According to r²SCAN, orthorhombic neptunium antimonide (NpSb2) (Cmce) has a magnetic moment of 0.00 μB per atom.

According to r²SCAN, orthorhombic rhenium aluminum silicide (ReAlSi) (Fdd2) has a magnetic moment of 0.00 μB per atom.

According to Quantum ESPRESSO (PBE, equivalent core), H3C–Si–CH2–Si(NH)–OCH3 dimers at −1% strain has an O 1s binding energy shift of 0.47 eV and a Si 2p CLS (left atom) of 0.70 eV.

At the band alignment in G0W0 (on r2SCAN's bands) level, the rhombohedral AlAsO3 (0001) surface (R-3) shows an E_vac − E_VBM at the G0W0 level of 7.61 eV and a G0W0 electron affinity of 1.13 eV.

At the r²SCAN level, Li2MgCl4 (Cmmm) shows a calculated electronic band gap of 6.74 eV.

At the an independent-particle absorption spectrum (r2SCAN, shifted to HSE06's gap) level, trigonal MgB2H2F6 (P-3) (gap: HSE06, wavelength: 589, thickness: 500) shows an Abbe number of 109.4.

At the r2SCAN+rVV10 level, the tetragonal Zn2GeS4 (112) surface (I-4) shows an E_surf of 0.72 J/m2.

According to r2SCAN+rVV10, monoclinic cesium sulfide (Cs6S11) (Cm) has a magnetic moment of 0.00 μB per atom.

At the DFT code (r2SCAN) level, 4H-SiC, doped with 10^17 cm⁻³ Ga, grown at 1425 °C with anion share 0.3 (remark: an upper limit) shows a base-10 logarithm of the compensating charge per cubic centimeter of 12.

At the HSE06 level, rhombohedral dysprosium bismuth oxide (DyBi3O6) (R-3) (remark: 4f levels left out) shows a calculated Eg^dir of 3.61 eV.

According to r²SCAN, cubic copper iodide (CuI) (F-43m) has a magnetic moment of 0.00 μB per atom.

According to GGA-PBE, the hexagonal Cs-Li-Pt compound CsLi2Pt3 (10-10) surface (P6/mmm) has a WF of 2.55 eV.

At the HSE06 level, rhombohedral calcium uranium oxide (CaUO4) (R-3m) shows a calculated Eg^dir of 4.13 eV.

At the r²SCAN level, the (01-12) surface of delafossite CuTaN2 (R-3m) shows an ionization potential (IP) of 5.00 eV.

At the GGA-PBE level, tetragonal Sr-Au-Sn compound SrAuSn3 (I4mm) shows a magnetic moment of 0.00 μB per atom.

According to r²SCAN, rhombohedral Ba-Pd compound Ba3Pd8 (R3m) has an E_form of -0.49 eV/atom.